We ran GGA-PBEsol on BaRuPb₂O₆ in R3̄, No. 148 and found that its lowest Γ-point phonon frequency excluding acoustic modes (imaginary reported as negative) is 75.82 cm^-1.
We ran GGA-PBEsol on Y₂PtSi in Amm2, No. 38 and found that its lowest Γ-point phonon frequency excluding acoustic modes (imaginary reported as negative) is 102.3 cm^-1, its electron-phonon mass enhancement parameter λ is 0.406 and its electron mean free path at 300 K is 4.351 nm.